First-principles data

r2SCAN on HSE06 geometries gives a nearest-neighbor Cᵢ–Nᵢ pair in Si (charge 0, spin 1/2, about Cs symmetry, nucleus: Si with 4 Si at 2.32 to 2.36 Å, 3.36 Å from the atom with the most spin, mean of 2 alike) a net unpaired spin inside the atomic Voronoi polyhedron of 0.040 electrons.

DD-PBE0 on HSE06 geometries gives a nearest-neighbor Cl_C–V_Si pair in 4H-SiC (4H polytype, charge +1, spin 1, on the hexagonal site of Si and the quasi-cubic site of C, about Cs symmetry, nucleus: Si with 4 C at 1.83 to 1.91 Å, 1.83 Å from the atom with the most spin, mean of 2 alike) a net unpaired spin inside the atomic Voronoi polyhedron of 0.003 electrons.